First-principles data

MACE-MPA-0 (machine-learned potential) predicts that a (11-20)-oriented surface of ScZnInO4 (No. 160) (slab thickness = 3.4 Å) has a surface energy of 0.78 J/m2. GGA-PBEsol predicts that a (010)-oriented surface of CrB-type HfNi (slab thickness = 9.7 Å) has a work function of 3.94 eV. r²SCAN+SOC predicts that TiW2 (No. 12) has a density of states within about 0.2 eV of the Fermi level of 0.884 states/eV per atom. GGA-PBEsol predicts that the (110) surface of β-LiAl (Fd-3m) (11.2 Å film) has a density of states within about 0.2 eV of the Fermi level of 0.238 states/eV per atom. PBE0@PBE predicts that Cs2SnI6 (cesium hexaiodostannate) (No. 225) has a computed widest gap near the Fermi level of 2.482 eV and a computed gap between filled and empty levels of 1.696 eV. GGA-PBE predicts that a (11-20)-oriented surface of ordered In0.5Al0.5N (No. 156) (slab thickness = 9.8 Å) (remark: doubtful: it includes the strain energy of another functional's geometry) has a surface energy of 1.29 J/m2. GGA-PBE predicts that ordered Cd0.5Hg0.5Se0.5Te0.5 (No. 156) has a bulk modulus of 38 GPa. PET-OMAD-S (machine-learned potential) gives a neutral Al vacancy (site 3 of 6) in GaAl6PAs6 (No. 44) (28 atoms per supercell, pure elements as reference) a formation energy of 3.69 eV. optB88-vdW predicts that rock salt aluminum arsenide has a density of states within about 0.4 eV of the Fermi level of 0.358 states/eV per atom. optB88-vdW gives Ta replacing Hf in WHfSTe3 (No. 156) (on 1 of 4 sublattice sites) a density of states within about 0.4 eV of the Fermi level of 0.477 states/eV per atom. GGA-PBE gives a (100)-oriented surface of CdZn2S3 (No. 119) (slab thickness = 5.9 Å) a computed smallest direct gap of 1.973 eV. MACE-MPA-0 (machine-learned potential) gives a (11-20)-oriented surface of TiSiC2 (No. 186) (slab thickness = 4.8 Å) a surface energy of 1.97 J/m2. revPBE gives ordered Cd0.75Hg0.25S0.25Te0.5Se0.25 (No. 8) a computed band gap of 0.28 eV. HSE predicts that a (110)-oriented surface of zinc blende cadmium oxide (slab thickness = 5.4 Å) has a computed smallest direct gap of 1.945 eV. In experiments on bulk CdO (Fm-3m), the smallest direct gap is 2.35 eV (295 K). r²SCAN predicts that a 2D sheet of InSbSeTe2 (No. 160) (number of layers: 1) (remark: doubtful: it includes the strain energy of another functional's geometry) has a formation energy of -0.31 eV/atom. PET-OMat-S (machine-learned potential) predicts that Rh2Co3CuNi2 (Fmm2) has a bulk modulus of 180 GPa.